Calculated properties

compound, symmetry, system, functional, electronic DOS in a window of about ±0.4 eV centered on the Fermi energy [states/eV per atom]
Zn3Ba4, "R-3m, No. 166", "neutral Ba-site vacancy (7-fold site), 28-atom supercell", DFT-PBEsol, 1.044